DFT results

r²SCAN+rVV10 gives amorphous Ge–As–Se (13 at.% Ge, 15 at.% As and 72 at.% Se) (remark: a learned potential made the glass; this method failed its lab check; its conductivities tend to be low) a harmonic (Allen-Feldman) thermal conductivity at 600 K of 0.137 W m⁻¹ K⁻¹.
r2SCAN predicts that a Ba atom occupying a Sr site (Ba_Sr) in amorphous SrTiO (atomic ratio Sr:Ti:O = 20:20:60) (mean over sites, Fermi level at the valence band's top, against bcc Ba and fcc Sr) (remark: the same calculation in HSE06 failed its lab check; a learned potential made the glass) has a formation energy in charge state +1 of 0.26 eV, a formation energy in charge state 0 of 0.36 eV and a formation energy in charge state -1 of 3.76 eV.